First-principles data

| Compound | Symmetry | Functional | Plasma frequency [eV] | Rms Fermi velocity [×10⁵ m/s] | Resistivity times mean free path [×10⁻¹⁶ Ω m²] | Lowest plasma frequency [eV] | Highest plasma frequency [eV] | Resistivity times mean free path along best axis [×10⁻¹⁶ Ω m²] |
|---|---|---|---|---|---|---|---|---|
| NiHfB$_{4}$ | Pbam | r2SCAN | 3.02 | 3.23 | 19.2 | 2.68 | 3.48 | 15.2 |
| AlTaMn$_{2}$ | P4/mmm | r2SCAN | 4.41 | 4.35 | 11.5 | 4.07 | 4.57 | 11.4 |
| Pu$_{2}$NaCs$_{3}$Br$_{9}$ | P$\bar{3}$m1 | r2SCAN+U | 0.27 | 0.52 | 367 | 0.10 | 0.33 | 260 |
| Ta2NiRh | I4/mmm | r2SCAN | 6.17 | 5.50 | 7.56 | 6.01 | 6.48 | 6.86 |